Computed values

Calculations on the first transition state in the aqueous cleavage of the Sb-O bond of Sb(OH)2-OSb(OH)2 (a cluster model of the native oxide of a III-V compound of Sb) by F⁻ (3 further explicit waters, etchant at 1 mol/L, associative path; at this point: Sb-F forms) with B3LYP-D4/C-PCM yield an interatomic distance r(Sb-O) for the bond to the departing group of 2.008 Å, an imaginary-mode frequency νi (magnitude) of 62 cm^-1, an interatomic distance r(Sb-F) for the developing bond of 2.986 Å and a bond angle between the attacking and departing groups of 87 degrees.
Calculations on gaseous SbOBr⁻ (doublet, anion of: bromooxoantimony) with ωB97X-D3(BJ) yield a Sb–O separation of 1.836 Å, a Sb–Br separation of 2.660 Å and a Br–Sb–O angle of 105 degrees.
With B3LYP-D4/C-PCM, we obtain for the second intermediate in the aqueous cleavage of the Sb-O bond of Sb(OH)2-OSb(OH)2 (a cluster model of the native oxide of a III-V compound of Sb) by HF (3 further explicit waters, etchant at 1 mol/L, associative path; at this point: adduct) an interatomic distance r(Sb-O) for the bond to the departing group of 2.329 Å, a new Sb–F bond length of 2.075 Å and an angle between the newly formed bond and the leaving-group bond of 160 degrees.
With ωB97X-D3(BJ), we obtain for gaseous SbOF⁺ (doublet, cation of: fluorooxoantimony) a Sb–O separation of 1.914 Å, a Sb–F separation of 1.845 Å and a F–Sb–O angle of 93 degrees.
Calculations on the intermediate in the aqueous cleavage of the Sb-O bond of Sb(OH)2-OSb(OH)2 (a cluster model of the native oxide of a III-V compound of Sb) by H2O2 (keeping its O-O bond) (3 further explicit waters, etchant at 1 mol/L, associative path; at this point: adduct) with B3LYP-D4/C-PCM yield an interatomic distance r(Sb-O) for the bond to the departing group of 2.421 Å.
Calculations on gaseous Sb(OH) with PBE0-D3(BJ) yield a Sb-O bond length (central atom to ligand) of 1.969 Å, an IAO net atomic charge on the central antimony atom of 0.45 e and a QTAIM atomic charge q(Sb) at the central atom of 0.61 e.
Calculations on the third transition state in the aqueous cleavage of the Sb-O bond of Sb(OH)2-OSb(OH)2 (a cluster model of the native oxide of a III-V compound of Sb) by acid hydrolysis with H3O⁺ (3 further explicit waters, etchant at 1 mol/L, associative path; at this point: H transfer) with B3LYP-D4/C-PCM yield an interatomic distance r(Sb-O) for the bond to the departing group of 2.559 Å and an imaginary-mode frequency νi (magnitude) of 682 cm^-1.
Calculations on gaseous SbOCl2 (name: dichlorooxoantimony) with ωB97X-D3(BJ) yield a Sb–O separation of 1.940 Å, an antimony–chlorine distance (centre to ligand) of 2.317 Å, an angle subtended at Sb by two Cl atoms of 96 degrees and a Cl–Sb–O angle of 98 degrees.
Calculations on gaseous SbOCl2⁺ (singlet, rearranged, cation of: dichlorooxoantimony) with ωB97X-D3(BJ) yield a Sb–O separation of 1.984 Å and a d_min(Sb–Cl) of 2.240 Å.
With B3LYP-D4/C-PCM, we obtain for the second transition state in the aqueous cleavage of the Sb-O bond of Sb(OH)2-OSb(OH)2 (a cluster model of the native oxide of a III-V compound of Sb) by OH⁻ (3 further explicit waters, etchant at 1 mol/L, associative path; at this point: Sb-O forms and Sb-O breaks) an interatomic distance r(Sb-O) for the bond to the departing group of 3.531 Å and an imaginary-mode frequency νi (magnitude) of 53 cm^-1.
With ωB97X-D3(BJ), we obtain for gaseous Sb(OMe)⁺ (doublet, cation of: methoxoantimony) a Sb–O separation of 1.857 Å.
With B3LYP-D4/C-PCM, we obtain for the second intermediate in the aqueous cleavage of the Sb-O bond of Sb(OH)2-OSb(OH)2 (a cluster model of the native oxide of a III-V compound of Sb) by HF2⁻ (3 further explicit waters, etchant at 1 mol/L, associative path; at this point: adduct) an interatomic distance r(Sb-O) for the bond to the departing group of 2.331 Å, a new Sb–F bond length of 2.086 Å and an angle between the newly formed bond and the leaving-group bond of 164 degrees.
Calculations on gaseous SbO2Br (name: bromodioxoantimony) with ωB97X-D3(BJ) yield an antimony–oxygen distance (centre to ligand) of 1.785 Å, a Sb–Br separation of 2.428 Å, a Br–Sb–O angle of 112 degrees and an angle subtended at Sb by two O atoms of 136 degrees.